Calculated properties

Compound & Functional & Remark & Result \\
\hline
dissociative splitting of O2(ads) to 2 O(ads) over Al-terminated NiAl (100) & optB88-vdW//rev-vdW-DF2 & the same calculation in rev-vdW-DF2 missed its lab check; the path may rise further; it probably has a faster way to split; only an estimate, as no saddle converged & activation energy from the adsorbed reactant 0.02 eV; transition-state energy relative to the gas-phase reactant -4.06 eV \\
the reaction CH2CH(CH2)O* → CH2CH(CH)O* + H* on Ir(100) & rev-vdW-DF2 & this method missed its lab check & activation energy from the adsorbed reactant 0.62 eV \\